Within ωB97M-V//ωB97X-D3(BJ), an intermediate species formed as Nb(OH)3Cl2 and H2O undergo gas-phase protonolysis to Nb(OH)4Cl and HCl (total spin 0, its only reacting bonds being the reactant-side H-O and the product-side Nb-O) (remark: not checked against measurements) is found to have an enthalpy minus the summed enthalpies of the isolated reactants, all at 298 K of -11.4 kJ mol⁻¹.
the pre-reaction complex of the gas-phase protolysis Sn(CH3)2(OH)2 + H2O → Sn(CH3)(OH)3 + CH4 (calculated as a singlet) was studied in PBE0-D3(BJ)//ωB97X-D3(BJ) (remark: not checked against measurements), where its enthalpy minus the summed enthalpies of the isolated reactants, all at 298 K equals -33.2 kJ mol⁻¹.